First-principles data

MgZn7Ni8O16 [#166] was studied in r²SCAN+U, where its largest atomic moment equals 1.69 μB, its magnetisation equals 0.00 T and its lead of parallel spins over the best other order equals -6 meV per magnetic atom.